DFT results

AcTh2PS4 (I4/mcm) by r²SCAN+rVV10 (remark: the crystal is unstable) => S release energy relative to solid S 0.40 eV per S atom
Ni3Th2S2 (P21/m), species: S by r2SCAN => S release energy relative to solid S 2.98 eV per S atom, mass fraction released as S in the first step 2.7 %
ScRbS2 (R-3m) by r²SCAN+rVV10 => S release energy relative to solid S 3.72 eV per S atom, mass fraction released as S in the first step 8.2 %
ZrMgS2 (P63/mmc) by r2SCAN (remark: the crystal is unstable) => S release energy relative to solid S 2.93 eV per S atom
ScCuBaS3 (Cmcm) by r2SCAN => S release energy relative to solid S 1.68 eV per S atom, mass fraction released as S in the first step 4.7 %
SiPS2 (P2/m) by r²SCAN+rVV10 (remark: the crystal is unstable) => S release energy relative to solid S 0.63 eV per S atom
NbCuK2S4 (Fddd) by r2SCAN => S release energy relative to solid S 1.11 eV per S atom, mass fraction released as S in the first step 7.1 %
ThP2S6 (P42/m) by r²SCAN+rVV10 => S release energy relative to solid S 0.48 eV per S atom, mass fraction released as S in the first step 26.4 %
ZrAc2S5 (Pbam) by r2SCAN (remark: the crystal is unstable) => S release energy relative to solid S 1.82 eV per S atom
BaY2S4 (Cmcm) by r²SCAN+rVV10 (remark: the crystal is unstable) => S release energy relative to solid S 3.25 eV per S atom
Sc2MgNa2S5 (R3m) by r²SCAN+rVV10 (remark: the crystal is unstable) => S release energy relative to solid S 3.08 eV per S atom
SnHfSeS2 (Pnma) by r²SCAN+rVV10 (remark: the crystal is unstable) => S release energy relative to solid S 1.25 eV per S atom
ScLaS3 (Pnma) by r2SCAN => S release energy relative to solid S 2.69 eV per S atom, mass fraction released as S in the first step 3.4 %
K2MgZrS4 (P2/m) by r²SCAN+rVV10 => S release energy relative to solid S 2.40 eV per S atom, mass fraction released as S in the first step 10.0 %
Ba2HfS4 (I4/mmm) by r²SCAN+rVV10 => S release energy relative to solid S 2.31 eV per S atom, mass fraction released as S in the first step 2.8 %
AuCdRbS2 (Pcca) by r²SCAN+rVV10 (remark: the crystal is unstable) => S release energy relative to solid S 0.57 eV per S atom
ScLiS2 (R-3m) by r²SCAN+rVV10 => S release energy relative to solid S 2.85 eV per S atom, mass fraction released as S in the first step 5.5 %
Rb2CuVS4 (Fddd) by r²SCAN+rVV10 => S release energy relative to solid S 1.31 eV per S atom, mass fraction released as S in the first step 7.3 %
Ra3TiS5 (I4/mcm) by r²SCAN+rVV10 => S release energy relative to solid S 2.24 eV per S atom, mass fraction released as S in the first step 3.6 %
InScS2 (R-3m) by r²SCAN+rVV10 (remark: the crystal is unstable) => S release energy relative to solid S 1.04 eV per S atom
ScAgP2S6 (P-31c) by r²SCAN+rVV10 => S release energy relative to solid S 0.50 eV per S atom, mass fraction released as S in the first step 35.4 %
ZrP2S6 (P42/m) by r2SCAN => S release energy relative to solid S 0.45 eV per S atom, mass fraction released as S in the first step 37.1 %